c-In<sub>2</sub>O<sub>3</sub>, Al substituting for In, substitutional site 8a, coordination number 6 with O ligands, mean bond length at the site 2.18 Å by r2SCAN (remark: this charge state isn't settled) → Bader charge of the Al atom in charge state +2 2.59 e
O vacancy next to 2 substitutional N on 2 neighboring O sites, near the interface of amorphous SiO<sub>2</sub> on amorphous InGaZnO<sub>4</sub>, a-InGaZnO<sub>4</sub> side of interface 1, d = 2.2 Å by HSE06 (remark: one site in one model) → total spin magnetic moment (q = +1) 1 Bohr magnetons, maximum Hirshfeld spin moment on a single atom (N), charge state +1 0.80 Bohr magnetons